Calculated properties

compound, symmetry, functional, electron effective mass [m0]
KNaGa2Te4, I422, rev-vdW-DF2, 0.22
monoclinic ordered In0.5Ga0.5S0.5Se0.5, "Cm, #8", r2SCAN+D3(BJ), 0.17